Simulation summary

formula; space group; system; functional; result
orthorhombic Sn3Ge3Si4; Imm2; ε_biax = +2.4% in the (100) plane; PBE; "lattice parameter a 4.114 angstrom; b-axis length 4.275 angstrom; c lattice constant 30.30 angstrom; mass per unit volume 4.277 g/cm3; ⟨dNN⟩ 2.538 angstrom; shortest Sn–X distance (X in the first shell) 2.619 angstrom"
orthorhombic V2W2CN3; Pmm2; -; PBEsol; "lattice parameter a 2.750 angstrom; b-axis length 2.819 angstrom; c lattice constant 9.669 angstrom; mass per unit volume 11.60 g/cm3; ⟨dNN⟩ 2.106 angstrom; shortest W–X distance (X in the first shell) 2.100 angstrom"
hexagonal SnGe; P6_3mc; -; PBE; "lattice parameter a 4.382 angstrom; c lattice constant 7.207 angstrom; mass per unit volume 5.303 g/cm3; ⟨dNN⟩ 2.686 angstrom"
In2Ga5AlN8; P3m1; +0.8% biaxial strain in the (0001) plane; PBE; "lattice parameter a 3.317 angstrom; c lattice constant 21.50 angstrom; mass per unit volume 5.814 g/cm3; ⟨dNN⟩ 1.980 angstrom; shortest Al–X distance (X in the first shell) 1.882 angstrom; maximum first-shell bond length around aluminum 1.992 angstrom"
monoclinic Cs2LaYZn2Te6; C2/m; uniaxially strained by +1% along [001]; PBE; "lattice parameter a 17.25 angstrom; b-axis length 4.514 angstrom; c lattice constant 12.11 angstrom; mass per unit volume 4.896 g/cm3; ⟨dNN⟩ 2.979 angstrom; shortest Zn–X distance (X in the first shell) 2.666 angstrom"
Ni6Ge2P; P-62m; at 4 GPa; PBEsol; "lattice parameter a 6.071 angstrom; c lattice constant 3.141 angstrom; mass per unit volume 8.751 g/cm3; ⟨dNN⟩ 2.267 angstrom; shortest Ni–X distance (X in the first shell) 2.194 angstrom; maximum first-shell bond length around nickel 2.704 angstrom"
SnSi4C5; I-4; at 6 GPa; PBEsol; "lattice parameter a 7.015 angstrom; c lattice constant 4.453 angstrom; mass per unit volume 4.412 g/cm3; ⟨dNN⟩ 1.896 angstrom; shortest Si–X distance (X in the first shell) 1.867 angstrom; maximum first-shell bond length around silicon 1.900 angstrom"
TaSiC2; P3m1; -; PBEsol; "lattice parameter a 3.203 angstrom; c lattice constant 21.86 angstrom; mass per unit volume 7.973 g/cm3; ⟨dNN⟩ 1.960 angstrom"